Computed values

- gaseous SeCl(OEt), name: chloro(ethoxo)selenium: ωB97M-V//ωB97X-D3(BJ) Se 4p share of the orbital emptied by vertical ionization 76 %, Cl 3p share of the orbital emptied by vertical ionization 16 %, O 2p share of the orbital emptied by vertical ionization 6 %, root-mean-square radius of the orbital emptied by vertical ionization 1.6 Å
- gaseous SeO(OH), name: hydroxooxoselenium: ωB97M-V//ωB97X-D3(BJ) Se 4p share of the orbital emptied by vertical ionization 56 %, O 2p share of the orbital emptied by vertical ionization 42 %, root-mean-square radius of the orbital emptied by vertical ionization 1.5 Å
- gaseous SeCl(NEtMe), name: chloro(ethylmethylamido)selenium: ωB97M-V//ωB97X-D3(BJ) Se 4p share of the orbital emptied by vertical ionization 78 %, Cl 3p share of the orbital emptied by vertical ionization 18 %, root-mean-square radius of the orbital emptied by vertical ionization 1.7 Å
- gaseous Se(OEt)2, name: diethoxoselenium: ωB97M-V//ωB97X-D3(BJ) Se 4p share of the orbital emptied by vertical ionization 83 %, O 2p share of the orbital emptied by vertical ionization 11 %, root-mean-square radius of the orbital emptied by vertical ionization 1.5 Å
- gaseous Se(NMe2), name: (dimethylamido)selenium: ωB97M-V//ωB97X-D3(BJ) Se 4p share of the orbital emptied by vertical ionization 60 %, N 2p share of the orbital emptied by vertical ionization 31 %, H 1s share of the orbital emptied by vertical ionization 6 %, root-mean-square radius of the orbital emptied by vertical ionization 1.7 Å
- gaseous Se(tBu)Cl, name: (tert-butyl)chloroselenium: ωB97M-V//ωB97X-D3(BJ) Se 4p share of the orbital emptied by vertical ionization 81 %, Cl 3p share of the orbital emptied by vertical ionization 15 %, root-mean-square radius of the orbital emptied by vertical ionization 1.6 Å